{"compound": "Zr2Mn6B", "space_group": "Fm-3m", "system": "spins up-up-down", "method": "PBEsol+SOC", "largest local spin magnetic moment μ_spin [Bohr magnetons]": 1.672, "maximum on-site orbital magnetic moment (absolute value) [Bohr magnetons]": 0.021, "energy relative to the ferromagnetically initialized state [meV per Mn atom]": 61.85}
{"compound": "LaSb", "space_group": "P63/mmc", "method": "r2SCAN", "relative energy vs. the Pm-3m polymorph [meV atom⁻¹]": -68.50}
{"compound": "AlNi4Y2Si3", "space_group": "P-4m2", "method": "PET-OMat-S (machine-learned potential)", "cell volume per atom [Å³ per atom]": 15.2}
{"compound": "MnRu", "space_group": "P4/mmm", "method": "PBEsol", "density of states within about 0.4 eV of the Fermi energy [states/eV per atom]": 1.143, "VRH shear modulus G [GPa]": 163.5, "Young's modulus (Voigt–Reuss–Hill average) [GPa]": 406.3, "largest local spin magnetic moment μ_spin [Bohr magnetons]": 1.634, "isotropic Poisson ratio (VRH)": 0.243, "polycrystalline longitudinal sound velocity [km/s]": 6.738}
{"compound": "InNa3Cl6", "space_group": "R3", "method": "r2SCAN", "ΔE_f [eV atom⁻¹]": -1.82}
{"compound": "CuPtF4", "space_group": "Immm", "system": "ε_[100] = +1.5%, uniaxial", "method": "r2SCAN", "cell volume per atom [Å³ per atom]": 13.3}
{"compound": "Mo2Sr2NO5", "space_group": "P4/mmm", "method": "HSE06", "ΔE_f [eV atom⁻¹]": -2.15}
{"compound": "La2AsPO8", "space_group": "I-4", "system": "ε_[100] = -1%, uniaxial", "method": "HSE06", "calculated lowest direct bandgap [eV]": 6.570, "energy relative to the unstrained structure [meV atom⁻¹]": 0.501, "σ_uniaxial (tensile > 0) [GPa]": -1.024}
{"compound": "NiPt2Fe4Mn", "space_group": "Pm", "method": "r2SCAN", "ρ_calc [g/cm³]": 11.46, "average nearest-neighbour interatomic distance [Å]": 2.581, "cell length a [Å]": 5.363, "lattice parameter b [Å]": 7.360, "unit cell dimension c [Å]": 8.381, "conventional unit-cell parameter β [deg]": 107.1}
{"compound": "Al4FeMn3", "space_group": "P4/mmm", "system": "ε_[001] = -3%, uniaxial", "method": "PBEsol", "total magnetic moment per atom [μB per atom]": 0.77}
{"compound": "Li3CuF6", "space_group": "R3", "system": "on the lattice of Li3AgF6", "method": "HSE06", "largest local spin magnetic moment μ_spin [Bohr magnetons]": 1.209}
{"compound": "Sn4Se3Te", "space_group": "Cmmm", "system": "+1.2% biaxial strain in the (010) plane", "method": "PBEsol", "energy relative to the unstrained structure [meV atom⁻¹]": 3.484, "mean in-plane stress σ_∥ (positive = tensile) [GPa]": 1.671}